DFT results

Formula  Theory  DOS within ~0.4 eV of EF [states/eV per atom]
delta-yttrium(II) hydride  HISS  0.180